First-principles data

- gaseous Ta(O)H(OiPr)2, name: hydridodiisopropoxooxotantalum: ωB97X-D3(BJ) largest O-Ta-O angle 113 degrees
- AsIn, F-on-As substitution (F_As), charge +2, F relaxed off the site, no free-carrier scattering: r²SCAN + T-matrix and Boltzmann transport (remark: this method missed its lab check on dopants that give free carriers; the defect's scattering is probably a little low; the host's gap nearly or wholly closes in this functional; rough, as a distortion around the defect is nearly unstable) lattice thermal conductivity at 300 K (1e17 defects/cm³) 24.0 W/(m K), lattice thermal conductivity at 300 K (1e18 defects/cm³) 22.4 W/(m K), lattice thermal conductivity at 300 K (1e19 defects/cm³) 16.0 W/(m K), lattice thermal conductivity at 300 K (1e20 defects/cm³) 7.84 W/(m K), lattice thermal conductivity at 300 K (1e21 defects/cm³) 3.06 W/(m K)